Calculated properties

Calculations on Rh(Me-amd)(CO)₂* -> Rh(CH₃NC(CH₃)NCH₂)(CO)₂* + H* on Rh(111) with 10.2×10¹⁴ O cm⁻² preadsorbed (1.57 nm² cell, Me-amd: N,N'-dimethylacetamidinate) with RPBE//rev-vdW-DF2 (remark: any barrier to entering the layer is left out) yield an energy of the transition state relative to the gas-phase reactant of 1.14 eV.
Calculations on the reaction Ru(acac)3* → Ru(CH3C(O)CHC(CH2)O)(acac)2* + H* on Ru(10-15) precovered with 5.9 Al per nm² (1.69 nm² cell, acac: acetylacetonate) with RPBE//rev-vdW-DF2 yield an energy of the transition state relative to the gas-phase reactant of 0.53 eV.
With optB88-vdW//rev-vdW-DF2, we obtain for the reaction Ni(CH2CHCH2)(Cp)* → Ni(CH2CHCH2)* + (Cp)* on Si-terminated NiSi2(111) precovered with 5.2 CH2CHCH2 per nm² (supercell area of 1.15 nm²) (remark: the same calculation in rev-vdW-DF2 missed its lab check on clean surfaces' barriers; counts from the reactant's rearranged layer; the top may be too high, as its layer is in a higher form than the reactant's; the search may have missed a lower arrangement of the layer; a lower path may have been missed; only an estimate, as no saddle converged) an energy of the transition state relative to the gas-phase reactant of 3.42 eV.
Calculations on the reaction SiH2I2* → SiH2I* + I* on Ni/Si-terminated NiSi(111) precovered with 1.9 Me-amd per nm² (1.54 nm² cell, Me-amd: N,N'-dimethylacetamidinate) with RPBE//rev-vdW-DF2 (remark: the saddle has no imaginary mode on a rigid slab; the layer rearranges into a higher form than its reference, and a lower one may exist; the search may have missed a lower arrangement of the layer; the barrier may be too low, as DFT didn't follow the whole path) yield an energy of the transition state relative to the gas-phase reactant of 0.43 eV.
With rev-vdW-DF2, we obtain for the reaction Mo(PhEt)2* → Mo(PhEt)* + PhEt* on Mo(321) precovered with 0.6 PhEt per nm² (1.67 nm² cell, PhEt: ethylbenzene) (remark: this method missed its lab check on clean surfaces' barriers; any barrier to entering the layer is left out) an energy of the transition state relative to the gas-phase reactant of -5.15 eV.
Calculations on the reaction SiCl₂* → SiCl* + Cl* on Si-terminated Mo₃Si(110) precovered with 4.4 Cl per nm² (supercell area of 1.35 nm²) with r2SCAN+rVV10//rev-vdW-DF2 (remark: the same calculation in rev-vdW-DF2 missed its lab check on clean surfaces' barriers; any barrier to entering the layer is left out) yield an energy of the transition state relative to the gas-phase reactant of -2.36 eV.
Calculations on Si₂H₆* → SiH₃SiH₂* + H* on a RuSi(110) slab (CsCl type, Ru/Si-terminated) with a preadsorbed Cl coverage of 7.2 nm⁻² (supercell area of 0.97 nm²) with rev-vdW-DF2 (remark: this method missed its lab check on clean surfaces' barriers; the surface itself rearranges; the layer rearranges into a higher form than its reference, and a lower one may exist; any barrier to entering the layer is left out) yield an energy of the transition state relative to the gas-phase reactant of -0.97 eV.
With r2SCAN+rVV10//rev-vdW-DF2, we obtain for the reaction Ir(CH2CHCHCH2)(Cp)* → Ir(CH2CHCHCH2)* + (Cp)* on Ir(111) precovered with 7.4 O per nm² (supercell area of 1.61 nm²) (remark: the same calculation in rev-vdW-DF2 missed its lab check on clean surfaces' barriers; any barrier to entering the layer is left out; DFT didn't follow the whole path) an energy of the transition state relative to the gas-phase reactant of -0.12 eV.